| formula | system | theory | remark | result |
|---|---|---|---|---|
| interstitial C near the interface of SiO2 on the polar faces of 4H-SiC | 1.0 Å into the amorphous SiO2 from interface 1, the Si face, (0001), of 4H-SiC against SiO2, bonded to 1 H + 1 O + 1 Si at charge +2, bonded to 1 O + 3 Si at charge -2 | HSE06 | one site in one model; the defect moves or rebonds away from this site | net spin magnetic moment in charge state 0 0.00 Bohr magnetons; distance from the C atom to its nearest bonded neighbor, H, in the 0 charge state 1.098 Å; IAO charge of the C atom, charge state 0 -0.56 e |
| an O vacancy near the interface of HfO2/SiO2 on Si(110) | 1.0 Å into the amorphous SiO2 from interface 2, the first interface of SiO2 with HfO2, at a site bonded to 2 Hf + 1 Si | HSE06 | one site in one model | net spin magnetic moment in charge state +1 1 Bohr magnetons; minimum Si-Hf distance across the vacancy (q = +1) 2.90 Å; largest atomic Hirshfeld spin population, on Si, charge state +1 0.54 Bohr magnetons |
| Cr_Zr in free-standing monolayer 1T-ZrS2 | - | HSE06 | such sites, shapes and spins missed their lab check | N_↑ − N_↓ (q = -1) 3 Bohr magnetons; nearest-neighbor Cr–S distance in charge state -1 2.47 Å; Bader charge of the Cr atom in charge state -1 1.44 e |
| O-deficient site (V_O) with added H close to the a-HfO2/a-InGaZn4O7 interface | d_int = 0.9 Å (in a-InGaZn4O7, from interface #2) | HSE06 | one site in one model; the passivant doesn't stay bonded at the defect | net spin magnetic moment in charge state +1 0.00 Bohr magnetons; distance from the H atom to its nearest bonded neighbor, O, in the +1 charge state 0.984 Å; IAO charge of the H atom, charge state +1 0.37 e |